compound; space group; theory; G-modulus [GPa]; E [GPa]
FeSbSe; #14; r2SCAN+rVV10; 97; 230
CaNi4O6; Cmcm; r2SCAN; 77; 203
Sc5Co4Ag; P4/mmm; r2SCAN; 57; 141
Cd4Ge2O7(O3); Imm2; r2SCAN; 13; 37
Nb-Cu-Sn compound Nb5CuSn3; #193; r2SCAN; 91; 231
Zn4OS3; #215; r2SCAN; 37; 97
strontium lanthanum oxide Sr2La2O5; #64; r2SCAN+rVV10; 49; 129
Hf2AsTe2; #166; r2SCAN+rVV10; 28; 69